Calculated properties

crystal, space group, system, theory, remark, result
GeS₂, "I4₁/amd, no. 141", -, vdW-DF3-opt1, without LO-TO splitting, ω_max(Γ) 418 1/cm
Ge₃Sn₃C₂, "R3m, no. 160", -, PBEsol, -, DOS within ~0.2 eV of EF 0.210 states/eV per atom
MgO, "Fm3̄m, no. 225", "under biaxial strain of +3.6% in the (110) plane, other dimensions fixed", LDA, -, strain energy 28.95 meV per atom; average of the two in-plane principal stresses (tension taken as positive) 13.68 GPa
Zn2SnSiO6, R3, +3.6% biaxial strain in the (11-20) plane, SCAN+rVV10, -, calculated bandgap energy 2.17 eV
Hg₃SnSeTe₃, "P4/mmm, no. 123", -, LDA, -, V/N 26.5 Å³/atom
Ni₃Si, "P6₃/mmc, no. 194", -, r2SCAN, -, DOS within ~0.2 eV of EF 0.598 states/eV per atom; relative total energy (Pm3̄m phase taken as zero) 30.64 meV per atom
CsVS₂, "C2/c, no. 15", -, MS-PBEl, -, largest on-site spin moment 0.000 Bohr magnetons
GaAlB₂Sb₄, "Pmm2, no. 25", -, HSE06, -, calculated smallest valence-to-conduction band gap at the same k-point 0.528 eV